Calculated properties

Ti5Ag3Ga2 intermetallic (P3m1) by PET-OMat-S (machine-learned potential) → average volume per atom 17.2 A^3/atom
BaCuSO6 (P312) by r²SCAN (remark: doubtful) → enthalpy of formation -1.36 eV/atom
rubidium scandium sulfide (RbScS2) (P63/mmc) by MACE-MPA-0 (machine-learned potential) → enthalpy of formation -1.72 eV/atom
barium iron lead oxide (Ba3Fe2PbO9) (P-3m1) by SevenNet-l3i5 (machine-learned potential) (remark: not the ground state) → min. optical phonon freq. at Γ (imag. as negative) -107.6 cm⁻¹
Mg3Zn3Se2Te4 (P3m1) by HSE → average volume per atom 28.9 A^3/atom
Sn3V3C4Ge2 (Pmm2), with the lattice vectors of Sn3Si3C4Ge2 by r²SCAN → average nearest-neighbor distance 2.170 angstrom, average V-site bond length (first coordination sphere) 1.935 angstrom
CaIrFeP2 (I-4m2) by MACE-MPA-0 (machine-learned potential) → min. optical phonon freq. at Γ (imag. as negative) 134.2 cm⁻¹
zirconium molybdenum tungsten oxide (ZrMoWO8) (Cm), +1.5% uniaxial deformation along [010], cell otherwise fixed by GGA-PBEsol → average nearest-neighbor distance 1.812 angstrom, distance from oxygen to the closest atom in its first coordination shell 1.760 angstrom, longest O–neighbour distance in the first coordination sphere 1.823 angstrom